formula & system & method & remark & result \\
\hline
Sn on Zn's site with added H near the interface of amorphous Al2O3 on amorphous InGaZn4O7 & 6.8 Å into the amorphous InGaZn4O7 from interface 1 & HISS & one site in one model; a metastable level in HSE06; the same calculation in HSE06 missed its lab check & thermodynamic charge-state transition energy (+2/+1) measured from the valence band top of amorphous InGaZn$_4$O$_7$ 2.23 eV \\
interstitial H near the interface of amorphous HfO2 on amorphous InGaZn4O7 & 2.7 Å into the amorphous HfO2 from interface 1, bonded to 1 O at charge +1, bonded to 1 Ga + 1 Zn at charge -1 & TASK & one site in one model; a metastable level in HSE06; its depth differs with its charge; the same calculation in HSE06 missed its lab check & thermodynamic charge-state transition energy (0/-1) measured from the valence band top of amorphous InGaZn$_4$O$_7$ 0.36 eV \\